Simulation summary

compound  space group  case  method  donor CTL below the CB minimum [eV]  acceptor ionisation energy (E_A − E_V) [eV]  depth of the deepest CTL from the closest band edge [eV]
w-AlN  -  cobalt incorporated on the aluminum sublattice  r2SCAN, against HSE06's band edges  4.42  2.52  2.52
zinc-blende InP  F-43m, No. 216  fluorine interstitial  r2SCAN, against HSE06's band edges  1.26  0.09  0.09